Computed values

The recoil ejection of H from the surface of reconstructed amorphous SiO2 with free OH, plus 2.8 HCl per nm² (kick along the outward normal to the H atom and not to its ligands, which has 1 H-Cl bond to the surface or its ligands and lies 0.90 Å below the highest atom, 1.45 nm² cell at 0 K) was studied in PBEsol on r2SCAN geometries (remark: not checked against measurements; a learned potential made the glass), where its ΔE for removal of neutral H to infinity (all atoms frozen) equals 4.90 eV.
The recoil ejection of GeF from the surface of initially clean Ge(100)-p(2×2) (asymmetric dimers) with 6.3 F/nm² added (kick along the outward normal to the group GeF as a whole, which has 3 Ge-Ge bonds to the surface and whose Ge lies 1.64 Å below the highest atom, 1.28 nm² cell at 0 K) was studied in RPBE on r2SCAN geometries (remark: the same calculation in r2SCAN missed its lab check on differences between elements' cohesive energies), where its single-point removal energy of neutral GeF with no geometry optimization equals 3.71 eV.
The recoil ejection of O from the surface of bare bixbyite Y2O3(111) (kick 25° from the outward normal at a random open azimuth to the O atom, which has 3 O-Y bonds to the surface and is outermost, 1.94 nm² cell at 0 K) was studied in DFT (r2SCAN) (remark: not checked against measurements), where its ΔE for removal of neutral O to infinity (all atoms frozen) equals 9.56 eV.
The recoil ejection of NH3 from the surface of a-Si3N4 with NH2 and NH (reconstructed) + 5.2 HF nm⁻² (kick along the outward normal to the group NH3 as a whole, which has no covalent bonds to the surface and whose N lies 2.21 Å below the highest atom, 1.16 nm² cell at 0 K) was studied in r2SCAN+rVV10 on r2SCAN geometries (remark: not checked against measurements; a learned potential made the glass), where its single-point removal energy of neutral NH3 with no geometry optimization equals 0.62 eV.
The recoil ejection of H from the surface of H/Si(111) at 1 ML on top Si sites, with an excess of 3.5 H per nm² (kick along the outward normal to the H atom, which has 1 H-Si bond to the surface and is outermost, 1.15 nm² cell at 0 K) was studied in PBEsol on r2SCAN geometries (remark: the same calculation in r2SCAN missed its lab check on differences between elements' cohesive energies), where its ΔE for removal of neutral H to infinity (all atoms frozen) equals 3.65 eV.
Within r2SCAN+rVV10 on r2SCAN geometries, the recoil ejection of Al from the surface of initially adsorbate-free Al(111) slab with F added at an areal density of 29.0 nm⁻² (kick along the outward normal to the Al atom, which has 6 Al-F and 3 Al-Al bonds to the surface and lies 0.98 Å below the highest atom, 0.83 nm² cell at 0 K) (remark: the same calculation in r2SCAN missed its lab check on differences between elements' cohesive energies) is found to have a ΔE for removal of neutral Al to infinity (all atoms frozen) of 17.80 eV.
The recoil ejection of H2O from the surface of hydroxylated monoclinic HfO2(-111), with 2.3 terminal OH, 2.3 bridging OH and 2.3 H2O per nm² (kick along the outward normal to the group H2O as a whole, which has 1 O-Hf bond to the surface and whose O lies 0.25 Å below the highest atom, 1.31 nm² cell at 0 K) was studied in PBEsol on r2SCAN geometries (remark: not checked against measurements), where its single-point removal energy of neutral H2O with no geometry optimization equals 1.66 eV.
Within r2SCAN+rVV10 on r2SCAN geometries, the recoil ejection of Ti from the surface of TiN(100) with 3 Cl substituted for each N at 2.8 per nm², from the bare surface (kick along the outward normal to the Ti atom, which has 1 Ti-N and 4 Ti-Cl bonds to the surface and lies 0.48 Å below the highest atom, 0.71 nm² cell at 0 K) (remark: not checked against measurements; the free atom's calculated spin isn't the real one's) is found to have a ΔE for removal of neutral Ti to infinity (all atoms frozen) of 10.07 eV.
The recoil ejection of GaCl from the surface of pristine GaAs(110) after an uptake of 5.9 Cl atoms nm⁻² (kick along the outward normal to the group GaCl as a whole, which has 2 Ga-As and 1 Ga-Cl bonds to the surface and whose Ga lies 1.95 Å below the highest atom, 1.35 nm² cell at 0 K) was studied in DFT (r2SCAN) (remark: not checked against measurements), where its single-point removal energy of neutral GaCl with no geometry optimization equals 3.23 eV.
The recoil ejection of MoF from the surface of initially adsorbate-free Mo(100) slab with F added at an areal density of 5.1 nm⁻² (kick along the outward normal to the group MoF as a whole with ligands that it shared with its neighbours, which has 9 Mo-Mo and 1 F-Mo bonds to the surface and whose Mo lies 1.48 Å below the highest atom, 0.79 nm² cell at 0 K) was studied in PBEsol on r2SCAN geometries (remark: the same calculation in r2SCAN missed its lab check on differences between elements' cohesive energies), where its single-point removal energy of neutral MoF with no geometry optimization equals 8.47 eV.
The recoil ejection of O from the surface of fluorinated monoclinic ZrO2(-111), with 18.0 F per nm² (kick 50° from the outward normal at a random open azimuth to the O atom, which has 3 O-Zr bonds to the surface and lies 1.89 Å below the highest atom, 1.33 nm² cell at 0 K) was studied in DFT (r2SCAN) (remark: not checked against measurements), where its ΔE for removal of neutral O to infinity (all atoms frozen) equals 9.50 eV.
The recoil ejection of F from the surface of initially adsorbate-free Cu(111) slab with F added at an areal density of 6.1 nm⁻² (kick along the outward normal to the F atom, which has 3 F-Cu bonds to the surface and is outermost, 0.66 nm² cell at 0 K) was studied in RPBE on r2SCAN geometries (remark: the same calculation in r2SCAN missed its lab check on differences between elements' cohesive energies), where its ΔE for removal of neutral F to infinity (all atoms frozen) equals 3.57 eV.